Relaxed structures from a DFT study of Cd on Al's site at the P core of the 30° Shockley partial in AlP (F-43m)

They can include metastable forms and reference structures, such as a clean host or a free molecule. Learned potentials proposed many of the starting structures, and made any amorphous part.

The defect in the dipole's cell (Al287CdP288, charge -1), relaxed in r2SCAN:
576
Lattice="20.7067 -18.9869 0.9243 19.6401 18.9869 -0.847 0 0 15.4947" pbc="T T T"
P 12.065 9.088 -0.37
Al 14.318 9.866 -0.252
Al 27.742 9.867 -0.3
P 16.596 5.917 -0.207
P 23.32 5.911 -0.172
Al 18.836 6.698 -0.171
Al 25.55 6.697 -0.224
P 18.814 9.071 -0.183
P 25.518 9.065 -0.226
Al 21.051 9.856 -0.177
P 14.346 12.243 -0.225
Al 23.285 13.016 -0.167
Al 23.387 3.542 -0.118
P 21.053 12.228 -0.14
Al 16.595 13.029 -0.15
P 16.659 15.401 -0.062
P 23.306 15.386 -0.089
Al 14.671 0.382 0.047
Al 21.279 0.384 0.022
Al 18.909 16.206 -0.038
Al 25.949 -2.758 0.214
P 12.566 -0.513 0.223
Al 12.574 -2.837 0.307
P 28.295 -6.699 0.366
P 30.561 -3.469 0.359
Al 10.361 -6.079 0.463
Al 30.541 -5.864 0.454
P 10.401 -3.762 0.486
P 8.1 -6.767 0.579
Al 5.883 -2.793 0.693
Al 32.832 -2.721 0.791
P 5.891 -0.412 0.859
Al 3.75 0.431 0.944
P 39.806 -0.406 1.029
Al 37.587 0.393 1.089
P 33.003 -0.365 1.177
P 4.08 2.787 1.164
Al 6.364 3.548 1.222
P 6.417 5.925 1.324
Al 33.315 3.615 1.417
P 33.353 5.977 1.457
Al 8.677 6.698 1.493
Al 10.941 9.901 1.546
P 11.016 2.7 1.576
P 31.087 2.921 1.571
P 13.208 5.91 1.634
Al 28.885 6.757 1.601
P 28.87 9.114 1.621
P 9.224 -0.613 1.69
Al 13.254 3.53 1.697
P 26.673 5.924 1.707
Al 15.455 6.698 1.716
P 15.446 9.074 1.697
Al 24.402 9.852 1.719
P 29.006 -0.417 1.849
P 17.793 2.757 1.813
P 24.512 2.757 1.823
Al 20.027 3.543 1.829
Al 26.733 3.551 1.76
P 19.964 5.913 1.772
Al 22.199 6.698 1.764
P 22.17 9.068 1.756
Al 17.69 9.86 1.751
P 17.707 12.234 1.788
P 24.395 12.22 1.753
Al 19.947 13.025 1.807
Al 24.648 0.388 1.932
P 19.998 15.399 1.892
Al 22.235 16.204 1.873
P 15.745 -0.401 2.029
P 22.426 -0.407 1.962
Al 11.351 0.361 1.981
Al 17.953 0.391 1.982
P 18.091 -16.218 2.128
Al 20.324 -15.418 2.091
P 20.329 -3.561 2.099
Al 15.853 -2.77 2.136
Al 22.563 -2.773 2.102
P 20.392 -13.045 2.166
Al 22.634 -12.256 2.173
Al 15.94 -12.239 2.225
P 22.657 -9.882 2.199
Al 18.175 -9.086 2.204
Al 24.901 -9.095 2.24
P 18.154 -6.717 2.186
P 24.893 -6.722 2.212
Al 20.387 -5.929 2.168
P 27.096 -3.555 2.188
Al 29.337 -2.731 2.226
Al 31.064 0.646 2.171
P 15.944 -9.873 2.25
Al 13.684 -5.964 2.283
Al 27.138 -5.925 2.279
P 13.65 -3.607 2.256
Al 9.225 -2.91 2.34
P 29.405 -9.898 2.378
Al 11.47 -9.115 2.384
P 11.458 -6.758 2.421
P 31.668 -6.694 2.421
Al 6.981 -5.984 2.526
Al 33.928 -5.936 2.626
P 6.993 -3.623 2.583
P 33.982 -3.564 2.712
Al 7.227 0.384 2.659
Al 36.251 -2.782 2.806
P 2.727 -0.407 2.89
Al 0.523 0.404 2.935
P 36.464 -0.414 3.004
Al 34.243 0.364 3.101
P 7.534 2.715 3.148
P 34.391 2.756 3.319
Al 32.24 6.743 3.416
Al 9.825 3.454 3.451
Al 30.033 3.679 3.544
P 9.814 5.855 3.451
P 29.994 6.028 3.533
Al 12.06 6.686 3.55
P 12.064 9.078 3.504
Al 25.555 6.71 3.647
P 25.526 9.079 3.647
Al 14.314 9.865 3.623
Al 27.752 9.882 3.57
P 14.399 2.746 3.679
P 27.855 2.759 3.687
Al 16.648 3.535 3.733
P 16.59 5.909 3.668
P 23.326 5.917 3.699
Al 18.833 6.696 3.703
P 18.815 9.07 3.69
Al 21.054 9.86 3.697
P 14.336 12.244 3.65
P 21.066 12.234 3.733
Al 16.586 13.027 3.727
Al 23.301 13.027 3.705
Al 27.965 0.372 3.82
P 21.163 2.756 3.774
Al 23.388 3.547 3.752
P 16.641 15.4 3.82
P 23.354 15.405 3.781
Al 18.889 16.202 3.84
P 19.101 -0.407 3.909
P 25.742 -0.405 3.899
Al 14.534 0.382 3.918
Al 21.312 0.388 3.89
P 21.427 -16.21 4.024
Al 23.676 -15.412 4.032
Al 19.209 -2.774 4.031
P 12.275 -0.418 4.049
Al 16.973 -15.426 4.078
P 17.041 -13.049 4.147
P 23.749 -13.039 4.115
Al 19.273 -12.254 4.11
P 19.291 -9.881 4.138
Al 21.529 -9.091 4.133
P 21.514 -6.72 4.113
Al 17.037 -5.936 4.128
Al 23.755 -5.934 4.135
P 16.988 -3.569 4.065
P 23.701 -3.564 4.06
Al 25.94 -2.764 4.094
Al 26.001 -12.256 4.174
P 26.034 -9.876 4.19
Al 14.832 -9.103 4.204
P 14.817 -6.743 4.2
P 28.297 -6.693 4.24
P 30.574 -3.458 4.228
Al 12.497 -2.781 4.157
P 12.605 -9.89 4.29
Al 28.284 -9.081 4.29
Al 10.312 -5.928 4.343
Al 30.545 -5.859 4.326
P 10.264 -3.529 4.368
P 8.096 -6.741 4.452
Al 5.956 -2.794 4.562
Al 32.866 -2.749 4.654
P 6.205 -0.417 4.67
Al 3.949 0.395 4.782
Al 31.126 0.645 4.763
P 39.739 -0.409 4.92
Al 37.527 0.396 4.982
P 4.114 2.767 5.028
P 33.193 -0.427 5.07
Al 6.382 3.541 5.081
P 6.426 5.92 5.184
Al 33.337 3.619 5.282
P 33.361 5.98 5.336
Al 8.685 6.686 5.353
Al 10.94 9.9 5.417
P 10.978 2.683 5.486
P 31.129 2.901 5.457
P 13.2 5.896 5.514
Al 28.88 6.767 5.483
P 28.869 9.123 5.495
Al 13.241 3.513 5.589
Al 26.725 3.556 5.61
P 19.967 5.913 5.645
P 26.67 5.929 5.576
Al 15.451 6.691 5.591
Al 22.201 6.698 5.636
P 15.444 9.068 5.568
P 22.17 9.068 5.63
Al 17.69 9.857 5.624
Al 24.403 9.852 5.594
P 24.394 12.219 5.631
P 17.802 2.757 5.685
P 24.505 2.759 5.693
Al 20.035 3.543 5.702
P 17.71 12.231 5.658
Al 19.951 13.026 5.676
Al 22.243 16.209 5.732
P 15.746 -0.41 5.824
P 22.413 -0.41 5.846
P 29.183 -0.354 5.753
Al 17.959 0.39 5.814
Al 24.625 0.389 5.818
P 20.006 15.4 5.755
P 18.075 -16.216 6.004
Al 20.311 -15.415 5.967
P 20.386 -13.042 6.041
Al 22.626 -12.246 6.049
Al 20.389 -5.932 6.046
P 20.332 -3.564 5.981
Al 15.857 -2.777 5.987
Al 22.563 -2.775 5.98
Al 11.236 0.369 6.047
Al 15.947 -12.241 6.101
P 15.95 -9.877 6.132
P 22.655 -9.873 6.074
Al 18.178 -9.088 6.082
Al 24.901 -9.086 6.115
P 18.157 -6.72 6.068
P 24.9 -6.71 6.086
Al 13.686 -5.956 6.13
P 13.643 -3.59 6.067
P 27.119 -3.532 6.059
Al 29.366 -2.694 6.099
P 29.408 -9.908 6.244
Al 11.472 -9.117 6.227
P 11.462 -6.759 6.228
Al 27.146 -5.907 6.151
P 31.665 -6.694 6.294
Al 6.981 -5.99 6.412
Al 9.202 -2.895 6.423
Al 33.924 -5.936 6.508
P 6.977 -3.63 6.495
P 33.97 -3.562 6.609
Al 36.237 -2.776 6.691
P 2.767 -0.399 6.688
Al 7.116 0.417 6.731
Al 0.55 0.403 6.76
P 36.423 -0.406 6.92
Al 34.204 0.415 7.038
P 7.502 2.756 7.041
P 9.206 -0.584 7.088
P 34.395 2.786 7.205
P 9.807 5.875 7.325
Al 32.234 6.755 7.288
Al 9.807 3.481 7.355
Al 30.009 3.634 7.394
P 29.999 5.997 7.397
Al 12.059 6.694 7.427
P 12.065 9.084 7.376
Al 27.745 9.872 7.447
P 16.599 5.921 7.541
Al 25.552 6.701 7.523
P 25.521 9.07 7.521
Al 14.318 9.864 7.496
P 14.345 12.241 7.521
Al 27.989 0.418 7.639
P 14.43 2.755 7.552
P 27.824 2.782 7.552
Al 23.391 3.545 7.629
Al 16.666 3.551 7.605
P 23.323 5.914 7.575
Al 18.84 6.702 7.575
P 18.816 9.073 7.564
Al 21.054 9.859 7.571
P 21.057 12.231 7.607
Al 16.595 13.027 7.597
Al 23.289 13.019 7.58
P 25.77 -0.395 7.749
P 21.163 2.754 7.652
P 16.659 15.4 7.686
P 23.312 15.39 7.657
Al 18.909 16.205 7.71
P 12.539 -0.45 7.831
P 19.068 -0.403 7.778
Al 14.7 0.397 7.769
Al 21.289 0.385 7.767
P 21.435 -16.211 7.887
Al 23.684 -15.415 7.891
P 16.97 -3.563 7.936
P 23.71 -3.559 7.934
Al 19.195 -2.77 7.902
Al 16.981 -15.419 7.962
P 17.045 -13.045 8.027
P 23.752 -13.042 7.977
Al 19.276 -12.251 7.989
Al 26.005 -12.263 8.039
P 19.296 -9.879 8.015
Al 21.532 -9.089 8.01
P 21.52 -6.718 7.989
Al 17.027 -5.932 8.001
Al 23.759 -5.929 8.01
Al 12.565 -2.822 8.023
Al 25.949 -2.757 7.962
P 26.034 -9.882 8.059
Al 14.821 -9.095 8.074
P 14.8 -6.731 8.065
P 28.293 -6.695 8.109
P 30.561 -3.469 8.105
P 12.585 -9.865 8.166
Al 28.282 -9.082 8.154
Al 10.365 -6.075 8.209
Al 30.541 -5.863 8.199
P 10.401 -3.75 8.221
P 8.105 -6.76 8.326
Al 5.889 -2.791 8.444
Al 32.831 -2.721 8.539
P 5.937 -0.408 8.587
Al 3.779 0.428 8.681
P 39.807 -0.406 8.78
Al 37.587 0.393 8.838
P 33.002 -0.365 8.925
P 4.085 2.786 8.908
Al 6.364 3.555 8.973
P 6.418 5.932 9.065
Al 33.314 3.615 9.165
P 33.353 5.977 9.206
Al 8.676 6.713 9.223
P 11.026 2.719 9.331
P 31.087 2.922 9.32
Al 28.885 6.76 9.348
Al 10.942 9.906 9.29
P 9.265 -0.585 9.364
P 13.214 5.92 9.384
P 15.449 9.079 9.444
P 28.871 9.118 9.367
Al 13.267 3.543 9.458
Al 26.733 3.553 9.507
P 19.968 5.916 9.519
P 26.674 5.926 9.454
Al 15.462 6.704 9.467
Al 22.202 6.701 9.512
P 22.174 9.072 9.503
Al 17.694 9.863 9.499
Al 24.406 9.858 9.467
P 17.71 12.237 9.535
P 24.401 12.227 9.5
P 29.006 -0.417 9.597
P 17.8 2.761 9.563
P 24.512 2.758 9.572
Al 20.033 3.546 9.577
Al 19.95 13.028 9.554
P 20.003 15.401 9.639
Al 22.241 16.206 9.62
P 15.754 -0.402 9.746
P 22.425 -0.406 9.712
Al 11.39 0.379 9.691
Al 17.96 0.393 9.712
Al 24.648 0.389 9.681
Al 20.324 -15.418 9.84
P 20.33 -3.56 9.849
P 18.092 -16.218 9.877
P 20.392 -13.045 9.915
Al 22.634 -12.255 9.922
P 22.657 -9.881 9.948
P 18.154 -6.717 9.937
Al 20.387 -5.929 9.917
P 27.096 -3.555 9.936
Al 15.855 -2.771 9.873
Al 22.563 -2.772 9.851
Al 31.064 0.647 9.919
Al 15.94 -12.239 9.975
P 15.945 -9.873 10.001
Al 18.175 -9.085 9.953
Al 24.901 -9.094 9.988
P 24.893 -6.721 9.96
Al 13.684 -5.957 10.012
Al 27.138 -5.924 10.026
P 13.648 -3.598 9.968
Al 29.337 -2.73 9.974
P 29.404 -9.888 10.112
Al 11.47 -9.105 10.132
Al 9.237 -2.886 10.077
P 11.457 -6.745 10.17
P 31.668 -6.69 10.166
Al 6.988 -5.974 10.275
P 7.006 -3.61 10.329
Al 33.929 -5.935 10.372
Al 7.26 0.404 10.392
P 33.983 -3.562 10.458
Al 36.252 -2.781 10.553
P 2.749 -0.405 10.628
Al 0.538 0.403 10.678
P 36.463 -0.414 10.752
Al 34.243 0.365 10.848
P 7.546 2.733 10.887
P 34.391 2.756 11.067
Al 9.831 3.517 11.2
P 9.809 5.906 11.174
Al 32.24 6.747 11.162
P 12.067 9.093 11.249
Al 30.033 3.681 11.291
P 29.993 6.03 11.279
Al 12.064 6.704 11.299
Al 27.755 9.887 11.317
P 14.408 2.756 11.43
P 27.855 2.759 11.435
P 16.597 5.917 11.417
P 23.327 5.918 11.447
Al 18.838 6.701 11.45
Al 25.555 6.712 11.394
P 18.819 9.074 11.437
P 25.528 9.082 11.394
Al 14.319 9.874 11.37
Al 21.057 9.863 11.444
P 14.339 12.251 11.397
P 21.163 2.756 11.524
Al 16.649 3.543 11.482
Al 23.388 3.547 11.501
P 21.068 12.237 11.479
Al 16.59 13.031 11.474
Al 23.304 13.031 11.453
P 23.36 15.408 11.528
P 25.741 -0.405 11.648
Al 14.554 0.384 11.639
Al 21.302 0.388 11.638
Al 27.963 0.372 11.568
P 16.644 15.403 11.567
Al 18.893 16.204 11.586
P 12.362 -0.437 11.66
P 19.087 -0.403 11.655
P 21.432 -16.21 11.77
Al 16.973 -15.425 11.827
Al 23.681 -15.415 11.779
P 16.979 -3.563 11.812
P 23.7 -3.564 11.809
Al 19.201 -2.77 11.777
Al 25.939 -2.765 11.842
P 17.041 -13.048 11.897
P 23.753 -13.041 11.861
Al 19.274 -12.253 11.859
Al 26.006 -12.256 11.922
P 19.291 -9.879 11.887
P 26.036 -9.876 11.937
Al 14.829 -9.093 11.949
Al 21.529 -9.09 11.882
P 14.809 -6.73 11.941
P 21.514 -6.719 11.862
Al 17.032 -5.93 11.875
Al 23.755 -5.933 11.884
Al 12.504 -2.763 11.876
P 12.603 -9.884 12.037
Al 28.286 -9.081 12.035
P 28.299 -6.693 11.986
P 30.574 -3.458 11.975
Al 10.31 -5.896 12.092
Al 30.546 -5.858 12.073
P 10.26 -3.49 12.121
P 8.1 -6.735 12.199
Al 5.965 -2.79 12.313
Al 32.867 -2.748 12.401
P 6.233 -0.413 12.41
Al 3.97 0.394 12.527
Al 31.125 0.646 12.511
P 39.746 -0.407 12.661
Al 37.532 0.396 12.726
P 33.193 -0.426 12.818
P 4.12 2.766 12.774
Al 6.389 3.538 12.831
P 6.431 5.919 12.93
Al 33.337 3.621 13.029
P 33.361 5.982 13.082
Al 8.689 6.695 13.102
P 10.962 2.834 13.179
P 31.129 2.902 13.204
Al 28.88 6.768 13.23
P 28.868 9.124 13.242
Al 10.942 9.905 13.165
Al 13.219 3.543 13.322
P 13.216 5.926 13.259
P 26.67 5.929 13.324
Al 15.459 6.708 13.338
P 15.451 9.082 13.315
Al 24.4 9.846 13.341
P 17.797 2.757 13.435
P 24.504 2.758 13.441
Al 26.724 3.556 13.358
P 19.966 5.912 13.393
Al 22.199 6.695 13.384
P 22.168 9.064 13.377
Al 17.695 9.864 13.371
P 17.713 12.237 13.405
P 24.386 12.211 13.379
Al 19.953 13.029 13.423
P 29.183 -0.354 13.5
Al 20.03 3.541 13.451
P 20.008 15.402 13.502
Al 22.246 16.21 13.479
P 15.729 -0.403 13.58
P 22.405 -0.409 13.594
Al 17.942 0.389 13.567
Al 24.619 0.388 13.565
Al 20.314 -15.416 13.713
P 20.325 -3.561 13.728
Al 15.841 -2.768 13.735
Al 22.557 -2.775 13.728
P 18.077 -16.216 13.75
P 20.389 -13.043 13.788
Al 15.946 -12.235 13.848
Al 22.63 -12.247 13.795
P 22.658 -9.874 13.821
Al 18.176 -9.083 13.829
P 18.151 -6.715 13.815
P 24.902 -6.712 13.834
Al 20.384 -5.929 13.794
P 13.629 -3.578 13.81
P 27.12 -3.535 13.807
Al 29.366 -2.695 13.846
Cd 11.197 0.375 13.768
P 15.946 -9.869 13.879
Al 24.904 -9.088 13.864
Al 13.68 -5.94 13.875
Al 27.148 -5.91 13.9
P 29.408 -9.9 13.992
Al 11.469 -9.108 13.971
P 11.457 -6.75 13.971
P 31.666 -6.691 14.042
Al 6.972 -6 14.159
P 6.965 -3.651 14.242
Al 9.181 -2.886 14.203
Al 33.926 -5.933 14.256
P 33.971 -3.56 14.356
Al 36.239 -2.774 14.438
P 2.769 -0.397 14.429
Al 0.553 0.403 14.503
Al 7.094 0.404 14.512
P 36.425 -0.404 14.664
Al 34.206 0.416 14.784
P 7.498 2.749 14.791
P 9.111 -0.633 14.944
P 34.395 2.787 14.951
Al 32.234 6.756 15.034
Al 9.805 3.495 15.071
Al 30.009 3.634 15.141
P 9.8 5.892 15.085
P 29.999 5.997 15.144
Al 12.056 6.697 15.17
P 14.409 2.746 15.287
P 27.824 2.782 15.299
Al 16.644 3.544 15.349
Al 27.988 0.418 15.385
P 21.159 2.753 15.399
P 19.055 -0.401 15.533
P 25.769 -0.396 15.494
P 21.436 -16.211 15.634
Al 23.687 -15.416 15.637
Al 16.981 -15.418 15.707
P 23.755 -13.043 15.724
Al 19.276 -12.251 15.734
P 21.518 -6.718 15.734
Al 17.02 -5.926 15.75
P 16.959 -3.558 15.685
P 23.709 -3.559 15.679
Al 19.186 -2.769 15.651
P 17.045 -13.044 15.772
Al 26.011 -12.267 15.787
P 19.295 -9.878 15.76
P 26.036 -9.885 15.809
Al 14.818 -9.087 15.821
Al 21.532 -9.089 15.756
P 14.792 -6.72 15.815
Al 23.759 -5.93 15.756
P 12.584 -9.863 15.909
Al 28.286 -9.087 15.908
